Within rev-vdW-DF2, Al–Cl bond cleavage (Al(N(CH3)2)2Cl* → Al(N(CH3)2)2* + Cl*) on the Al termination of γ-TiAl(110) is found to have an aluminum-chlorine distance in the activated complex (bond being broken) of 3.20 angstrom, a magnitude of the imaginary vibrational wavenumber at the saddle point, slab kept rigid of 66 1/cm, a Bader charge on the adsorbate in the transition state (net) of -1.55 e and a zero-point energy contribution to the forward activation barrier of -0.03 eV.

Within rev-vdW-DF2, the reaction AlCl3* → AlCl2* + Cl* on Al-terminated Al3Ta(110) is found to have an aluminum-chlorine distance in the activated complex (bond being broken) of 5.23 angstrom, a magnitude of the imaginary vibrational wavenumber at the saddle point, slab kept rigid of 23 1/cm, a Bader charge on the adsorbate in the transition state (net) of -1.22 e and a zero-point energy contribution to the forward activation barrier of -0.02 eV.

dissociation of adsorbed AlCl3 into AlCl2* and Cl* on Al-terminated θ-CuAl2(001) was studied in rev-vdW-DF2, where its aluminum-chlorine distance in the activated complex (bond being broken) equals 3.22 angstrom, its magnitude of the imaginary vibrational wavenumber at the saddle point, slab kept rigid equals 60 1/cm, its Bader charge on the adsorbate in the transition state (net) equals -1.49 e and its zero-point energy contribution to the forward activation barrier equals -0.02 eV.

the reaction Al(C2H5)Cl2* → Al(C2H5)Cl* + Cl* on Al-terminated Al3Ti(110) was studied in rev-vdW-DF2, where its aluminum-chlorine distance in the activated complex (bond being broken) equals 3.23 angstrom, its magnitude of the imaginary vibrational wavenumber at the saddle point, slab kept rigid equals 64 1/cm, its Bader charge on the adsorbate in the transition state (net) equals -1.32 e and its zero-point energy contribution to the forward activation barrier equals -0.01 eV.

Within rev-vdW-DF2, AlClI2* → AlI2* + Cl* on Al/Sc-terminated Al3Sc(111) is found to have an aluminum-chlorine distance in the activated complex (bond being broken) of 3.13 angstrom, a magnitude of the imaginary vibrational wavenumber at the saddle point, slab kept rigid of 63 1/cm, a Bader charge on the adsorbate in the transition state (net) of -1.02 e and a zero-point energy contribution to the forward activation barrier of -0.02 eV.

Within rev-vdW-DF2, the elementary step *AlCl → *Al + *Cl on Mo(111) is found to have an aluminum-chlorine distance in the activated complex (bond being broken) of 3.05 angstrom, a magnitude of the imaginary vibrational wavenumber at the saddle point, slab kept rigid of 44 1/cm, a Bader charge on the adsorbate in the transition state (net) of -0.07 e and a zero-point energy contribution to the forward activation barrier of -0.01 eV.